Computed values

CsDyCdTe3 (Cmcm)
functional: r2SCAN+rVV10
elastic shear modulus: 15 GPa
tensile modulus: 36 GPa

CaZnSi (P63/mmc)
functional: DFT (r2SCAN)
elastic shear modulus: 50 GPa
tensile modulus: 117 GPa

CdZn2S3 (Cc)
functional: DFT (r2SCAN)
elastic shear modulus: 28 GPa
tensile modulus: 74 GPa

Zr5Ga3 (P63/mcm)
functional: DFT (r2SCAN)
elastic shear modulus: 72 GPa
tensile modulus: 179 GPa

Tb2MgNi6Al8Si (Cmmm)
functional: DFT-PBEsol
elastic shear modulus: 79 GPa
tensile modulus: 195 GPa

Sc3TaN4 (Cmmm)
functional: DFT (r2SCAN)
elastic shear modulus: 187 GPa
tensile modulus: 449 GPa

TiTaN2 (P4/mmm)
functional: DFT (r2SCAN)
elastic shear modulus: 176 GPa
tensile modulus: 448 GPa

AlAsTe (Pnma)
functional: r2SCAN+rVV10
elastic shear modulus: 16 GPa
tensile modulus: 38 GPa